| compound | space group | system | theory | remark | result |
|---|---|---|---|---|---|
| BeSe | No. 136 | at 600 K | r²SCAN | - | upper cut-off frequency enclosing 50% of the integrated spectral thermal conductivity κ(ω) for 100 nm grains 112 1/cm; upper cut-off frequency enclosing 90% of the integrated spectral thermal conductivity κ(ω) for 100 nm grains 174 1/cm |
| delafossite CuGaO2 | - | at 300 K | r²SCAN | - | median free path of the heat carriers 140 nm; median speed of heat-carrying phonons 3.9 km/s; κ-weighted median phonon relaxation time 28 ps |
| YAlC | Cmcm | electrons | HSE06+SOC | - | Seebeck coefficient at 900 K and a carrier concentration of 1e+18 cm⁻³ -17 μV K⁻¹; Seebeck coefficient at 900 K and a carrier concentration of 1e+19 cm⁻³ -17 μV K⁻¹; Seebeck coefficient at 900 K and a carrier concentration of 1e+20 cm⁻³ -18 μV K⁻¹; Seebeck coefficient at 900 K and a carrier concentration of 1e+21 cm⁻³ -17 μV K⁻¹ |
| Y2Ag2Te3Se | No. 8 | - | r2SCAN+SOC | The undoped crystal's own electrons and holes change the coefficient by 10 μV/K or more up to 10¹⁸ per cm³ at 900 K, and the second set's often at heavier doping and lower temperature too. Those values hang on the gap, and on giving electrons and holes the same relaxation time. r2SCAN usually makes a gap too narrow. HSE06 gives these bands a gap of 1.23 eV | thermopower S (undoped, T = 600 K) 121 μV K⁻¹; thermopower S (undoped, T = 900 K) 56 μV K⁻¹ |
| Zr6CuBi2 | No. 189 | - | PBEsol+SOC | - | root-mean-square Fermi velocity 0.26 ×10⁶ m/s; Allen–Dynes logarithmically averaged phonon energy 15 meV; coupling-weighted RMS phonon energy 17 meV; electron-phonon coupling constant λ times mean square phonon energy 110 meV²; energy below which phonons contribute 50% of the EPC constant λ 16 meV; phonon cutoff energy 32 meV |
| tavorite LiFe(SO4)F | P-1 | - | r2SCAN+U | - | E_f -2.02 eV/atom |
| LiSiON | Pca21 | - | r²SCAN | - | slope of ω(P) for the highest-energy phonon 5.1 cm-1/GPa; Gruneisen parameter of the highest phonon mode 0.54; minimum of −∂ln ω_i/∂ln V over modes with ω_i ≥ 50 cm-1 0.22; bulk modulus 110 GPa |
| Ru2O5 | No. 12 | at 600 K | r²SCAN | - | lattice thermal conductivity along the a axis 12 W m-1 K-1; lattice thermal conductivity along [010] 16 W m-1 K-1; lattice thermal conductivity along the c axis 16 W m-1 K-1 |